First-principles data

Compound & Symmetry & Case & Method & Calculated band gap [eV] \\
\hline
monoclinic In₃GaN₃As & Pm & - & MS1 & 0.00 \\
orthorhombic ordered In₀.₂₅Ga₀.₇₅As₀.₁₂₅P₀.₃₇₅Sb₀.₅ & Fmm2 & - & LDA & 0.00 \\
tetragonal Al₄NiPtRu₂ (1 1 0) & P4/mmm & 6.4 Å film & r²SCAN & 0.00 \\
orthorhombic SrCO₃ (1 1 0) & Ama2 & 5.4 Å film & GGA-PBEsol & 3.77 \\